Compound  Method  Remark  Result
ZrO2(101) (P42/nmc)/HfO2(101) (P42/nmc) junction  r2SCAN+rVV10  -  work of separation 2.97 J/m²; shortest distance across 2.07 Å; interface dipole -0.06 eV
Bi12GeO20(110) (I23)/HfO2(110) (Fm-3m) interface  r2SCAN+rVV10 with HSE06 band edges  -  valence offset (film less substrate) 0.70 eV
ZrN contact on ZnO(10-10)  r2SCAN with HSE06 band edges  this method failed its lab check  electron barrier -0.13 eV; hole barrier 2.63 eV
Pm-3m CsAu(110) on Fm-3m MnO(100)  r2SCAN+rVV10 with HSE06 band edges  -  valence offset (film less substrate) 0.64 eV; conduction offset (film less substrate) -1.29 eV